Simulation summary

vdW-DF3-opt2 predicts that CsYCdBr₆ (P312, No. 149) (remark: doubtful: it relaxed to a cell whose proportions differ from the given one's by over 8%) has a volume of 38.7 Å³ per atom.
DFT (PBEsol) predicts that VBiO₅ (C2/c, No. 15) ((001) plane strained biaxially by +1.5%, remaining dimensions unchanged) (remark: doubtful) has a static dielectric constant of 14.6.
MACE-MPA-0 (machine-learned potential) gives Pd₂Pt₃Ag₄ (Fmm2, No. 42) a transverse speed of sound in a polycrystal of 1.775 km/s and an elastic Debye temperature of 233.9 K.
DFT (r2SCAN) predicts that wurtzite ZnO ((101̄0) plane strained biaxially by -3%, remaining dimensions unchanged) has a theoretical smallest direct gap of 1.310 eV. Measurements on unstrained ZnO (wurtzite, P63mc) find a band gap of 3.2 eV.
DFT (r2SCAN) gives AlN (Fm3̄m, No. 225) a mean lattice thermal conductivity at 300 K of 76.09 W/(m K) and a mean lattice thermal conductivity at 300 K with a single isotope of each element of 76.15 W/(m K). Measurements on AlN (P63mc) find a thermal conductivity of 180 W/(m K) (substrate ceramic).
DFT (PBEsol) gives LiZnBO₃ (P1̄, No. 2) a static dielectric constant of 9.9.
GW (G0W0 from HSE06) gives InAl₂As₂Bi (P3m1, No. 156) (with the lattice vectors of InAl₂As₂Sb) a theoretical band gap of 0.79 eV.
BLYP gives V₃Re₅ (P4/mmm, No. 123) a density of states within about 0.2 eV of the Fermi level of 0.870 states/eV per atom.
DFT (PBEsol) gives layered LiRhO₂ (R3̄m, No. 166) (remark: without LO-TO splitting) a highest zone-center phonon frequency of 508 cm⁻¹.
vdW-DF3-opt2 predicts that Ga4PAsSb2 (Pmm2) (-1.5% uniaxial strain along [010]) has an energy relative to the unstrained cell of 1.520 meV/atom and a uniaxial stress, positive in tension of -1.079 GPa.
DFT (PBEsol) predicts that RbKAu₂Se₂ (P3̄m1, No. 164) has a volume of 27.7 Å³ per atom.
PET-OMat-S (machine-learned potential) predicts that LaIn₄AgS₈ (R3m, No. 160) (remark: without LO-TO splitting) has a highest zone-center phonon frequency of 321 cm⁻¹.